Simulation summary

| Compound | Functional | Remark | Hole barrier [eV] |
|---|---|---|---|
| Sb3Ru/HfSiO4 | r2SCAN with HSE06 band edges | a learned potential made the glass; doubtful | 3.96 |
| Cd3Fe/Al2O3 | r2SCAN with HSE06 band edges | a learned potential made the glass; doubtful | 4.45 |